DFT results

InZnAgSe3 (010) surface (Cm), 8.3 Å film by optB88-vdW => conduction band minimum below the vacuum level 4.6 eV
BiIO4 (Pca2_1), H replacing O (site 2 of 4), 1 in 16 by MACE-MPA-0+D3(BJ) (machine-learned potential) => substitution energy 2.5 eV
SnMgGe2O7 (C2) by SevenNet-0+D3(BJ) (machine-learned potential) => bulk elastic modulus 135 GPa
Ni8PdPtFe2 (P4/mmm), neutral Ni antisite on the Pt site, 48-atom cell by DFT-PBEsol => electronic density of states near the Fermi level (within about 0.4 eV) 1.051 states/eV per atom, spin polarization near E_F -47.11 %, total spin magnetic moment of the cell 44.92 μB, maximum local spin moment 2.884 μB
NiPd3, film with its surfaces parallel to the (0001) planes, about 9 Å thick, with Pt for the outermost Pd by DFT (r2SCAN) => WF 5.5 eV
W3GaAl3Ge2 (C2) by DFT-PBEsol => bulk elastic modulus 184 GPa
CoTiSi (P-62m), Ni replacing Co, 1 in 9 by hybrid DFT (HSE06) => substitution energy -0.5 eV
Cr23C6 (Fm-3m), Rh substituting for Cr (3-fold site), 1 in 23 by MS0 => electronic density of states near the Fermi level (within about 0.4 eV) 0.779 states/eV per atom
Cu2AgSbSe4 (I-42m), neutral Sb antisite on the Se site, 32-atom cell by SG4 => electronic density of states near the Fermi level (within about 0.4 eV) 0.348 states/eV per atom
Zn3Se2Te (100) surface (I-4m2), 8.2 Å film by hybrid DFT (HSE06) => calculated E_g 2.5 eV
Mo5NbTa4 (110) surface (P4/mmm), 6.8 Å film by hybrid DFT (HSE06) => calculated E_g 0.0 eV
ZnCuRhHf (F-43m) by r2SCAN+SOC (remark: doubtful: it includes the strain energy of another functional's geometry) => ΔE_f -0.5 eV/atom